Task: estimate the r2SCAN+rVV10 result for F-43m ZnTe(100) on Fm-3m CaS(100).
Answer: interfacial work of separation 0.462 J/m², minimum interfacial distance 2.37 Å and interface dipole potential 1.49 eV